First-principles data

Within r2SCAN+rVV10, Ge2H6 adsorbed on hydroxylated α-cristobalite SiO2(101) with 4.9 single Si–OH groups per nm² (molecularly adsorbed at 0.61 per nm²) is found to have a net Bader charge of the adsorbate of 0.02 e and a change in vacuum level on adsorption of -0.01 eV.